First-principles data

## HfVTc (Imma), (013) surface
DFT-r2SCAN results
surface energy σ: 2.84 J/m^2

## ZnWO4 (P2/c), (010) surface
DFT-r2SCAN results
surface energy σ: 0.47 J/m^2

## (10-14)-oriented RbBiS₂ surface (R-3m)
r2SCAN+rVV10 results
surface energy σ: 0.32 J/m^2

## (111)-oriented HfFeAl surface (Amm2)
DFT-r2SCAN results
surface energy σ: 2.22 J/m^2

## tetragonal Na3PS4 (P-421c), (110) surface
r2SCAN+rVV10 results
surface energy σ: 0.46 J/m^2

## (001)-oriented Zr₂RhAu₃ surface (P4mm)
DFT-r2SCAN results
surface energy σ: 1.66 J/m^2

## NiAs-type PtBi (P63/mmc), (10-10) surface
DFT-r2SCAN results
surface energy σ: 0.64 J/m^2

## RbBiSe2 (R-3m), (10-14) surface
r2SCAN+rVV10 results
surface energy σ: 0.31 J/m^2